Computed values

- perovskite-type SrTiO3 in which niobium replaces 1 of the titanium atoms and nitrogen replaces 1 of the oxygen atoms in 8 formula units, 0 K clamped monodomain response, lowest-energy atomic arrangement found, zero-stress geometry in P1, axes apc ≤ bpc ≤ cpc: DFT (LDA) (remark: the same calculation in r2SCAN+rVV10 missed its lab check; a very soft mode makes the permittivity uncertain along one axis; the cell is polar, so this may be a frozen ferroelectric's response; omits the quantum motion that keeps real SrTiO3 non-polar) smallest principal component of the static permittivity tensor 115, second-largest eigenvalue of the total (electronic + ionic) dielectric tensor 242, maximum principal static relative permittivity 404
- gaseous Zn(CF3)2⁻, doublet, anion of: bis(trifluoromethyl)zinc: ωB97X-D3(BJ) center-to-ligand Zn-C separation 2.100 Å, angle between two Zn–C bonds 115 degrees